Ga-Zn-O in the amorphous phase (Ga:Zn at. ratio 1:1), O vacancy with one H 2.5 Å away (charge 0; as H on metal; the missing O was bonded to 1 Ga and 2 Zn; the metals nearest to the vacant site are Ga at 1.6 Å, Zn at 1.7 Å, Zn at 2.3 Å, Ga at 3.2 Å and Ga at 3.4 Å) | HSE06 hybrid DFT (remark: not checked against measurements; a learned potential made the glass) | ΔE vs. the mean of the q+1 and q−1 charge states (state q never stable if ΔE > 0) 1.36 eV
amorphous mixed oxide of indium, gallium and zinc in the atomic proportions 1:3:2, interstitial H (charge 0; as H on metal; nearest metals Zn at 1.8 Å, Ga at 1.9 Å, Ga at 2.8 Å, Ga at 2.8 Å and Zn at 3.1 Å) | HSE06 hybrid DFT (remark: not checked against measurements; a learned potential made the glass) | −U/2 with U = E(q+1) + E(q−1) − 2E(q), positive if this form is never stable, counting only the hydride at -1 2.44 eV
amorphous In-Ga-Zn oxide (In:Ga:Zn = 2:3:1), O vacancy holding one H (charge 0; as H on metal; the missing O was bonded to 3 In; nearest metals In at 2.0 Å, In at 2.1 Å, Ga at 2.4 Å, In at 2.6 Å and Ga at 3.1 Å) | HSE06 hybrid DFT (remark: not checked against measurements; a learned potential made the glass; a separate and much higher structure than the next lower charge's; it may ionize in a larger cell) | ΔE vs. the mean of the q+1 and q−1 charge states (state q never stable if ΔE > 0) 2.13 eV
In-Zn-O in the amorphous phase (In:Zn at. ratio 5:1), O vacancy with one H 2.5 Å away (charge 0; as H on metal; the missing O was bonded to 3 In and 1 Zn; the metals nearest to the vacant site are In at 2.0 Å, In at 2.4 Å, In at 2.5 Å, In at 2.5 Å and Zn at 3.7 Å) | HSE06 hybrid DFT (remark: not checked against measurements; a learned potential made the glass; it may ionize in a larger cell) | ΔE vs. the mean of the q+1 and q−1 charge states (state q never stable if ΔE > 0) 1.49 eV
Ga-Zn-O in the amorphous phase (Ga:Zn at. ratio 1:2), interstitial H (charge 0; as a hydroxyl; nearest metals Ga at 2.4 Å, Zn at 2.5 Å, Ga at 2.6 Å, Zn at 2.7 Å and Zn at 2.8 Å) | HSE06 hybrid DFT (remark: not checked against measurements; a learned potential made the glass) | −U/2 with U = E(q+1) + E(q−1) − 2E(q), positive if this form is never stable, counting only the hydride at -1 1.03 eV
InGaZnO4 in the amorphous state, O vacancy holding one H (charge 0; as H on metal; the missing O was bonded to 3 In and 1 Zn; nearest metals Zn at 1.8 Å, In at 1.9 Å, In at 2.3 Å, In at 2.3 Å and Ga at 3.5 Å) | HSE06 hybrid DFT (remark: not checked against measurements; a learned potential made the glass; it may ionize in a larger cell) | ΔE vs. the mean of the q+1 and q−1 charge states (state q never stable if ΔE > 0) 0.42 eV
amorphous mixed oxide of indium, gallium and zinc in the atomic proportions 3:1:1, O vacancy holding one H (charge 0; as H on metal; the missing O was bonded to 2 In and 2 Zn; nearest metals Zn at 1.9 Å, In at 2.3 Å, In at 2.3 Å, Zn at 2.5 Å and Zn at 3.1 Å) | HSE06 hybrid DFT (remark: not checked against measurements; a learned potential made the glass; it may ionize in a larger cell) | ΔE vs. the mean of the q+1 and q−1 charge states (state q never stable if ΔE > 0) 0.57 eV
In-Ga-O in the amorphous phase (In:Ga at. ratio 1:5), O vacancy with one H 2.1 Å away (charge 0; as H on metal; the missing O was bonded to 3 Ga; the metals nearest to the vacant site are Ga at 1.7 Å, Ga at 2.2 Å, Ga at 2.4 Å, Ga at 3.2 Å and Ga at 3.4 Å) | HSE06 hybrid DFT (remark: not checked against measurements; a learned potential made the glass) | ΔE vs. the mean of the q+1 and q−1 charge states (state q never stable if ΔE > 0) 0.56 eV
amorphous mixed oxide of indium, gallium and zinc in the atomic proportions 5:1:6, interstitial H (charge 0; as H on metal; nearest metals Zn at 1.8 Å, Zn at 1.9 Å, In at 2.1 Å, Zn at 2.1 Å and In at 3.2 Å) | HSE06 hybrid DFT (remark: not checked against measurements; a learned potential made the glass; the structure isn't a minimum in HSE06) | −U/2 with U = E(q+1) + E(q−1) − 2E(q), positive if this form is never stable, counting only the hydride at -1 2.20 eV